First-principles data

the MnP-type NiSi (101) twin boundary with Si in place of Ni (0.99 solute atoms per nm²) was studied in r²SCAN (remark: not checked against measurements; a lower structure may exist), where its segregation energy from the same sort of site in bulk NiSi (negative if bound) (most stable site) equals -1.86 eV.